{"compound": "Ir(CH2CHCHCH2)Cp adsorbed on Ir(111) precovered with 5.6 NH per nm²", "system": "1.61 nm² cell", "method": "rev-vdW-DF2", "remark": "the layer has a lower arrangement that the search missed; the search may have missed a lower arrangement of the layer", "d_max(Ir-C) within the adsorbate [Å]": 2.26, "maximum C-C bond length within the adsorbate [Å]": 1.44}